First-principles data

melt-quenched amorphous InGaZnO4 (quench rate 270 K/ps), O atom (bonded to 1 In, 1 Ga and 1 Zn; 2.46 Å from the defect) at an O vacancy (charge +2; the missing O was bonded to 1 In, 1 Ga and 1 Zn; nearest metals Zn at 1.7 Å, In at 2.1 Å, Ga at 2.9 Å, Zn at 3.2 Å and Zn at 3.5 Å)
functional: r2SCAN
remark: not checked against measurements; a learned potential made the glass; includes a lasting rearrangement of the glass; without the cell's charged background, about 0.2 eV higher per unit of positive charge; with the core hole its sign may differ
initial-state O 1s core-level binding energy shift relative to the O average in the defect-free film: 0.43 eV
initial-state ΔBE(O 1s) vs. the same atom without the defect: 0.80 eV